Calculated properties

LAK predicts that trigonal F6 Li1 Tl1 Zr1 (P312, no. 149) (ε$_{biax}$ = -1.5% in the (0001) plane) has a computed band gap of 5.6 eV.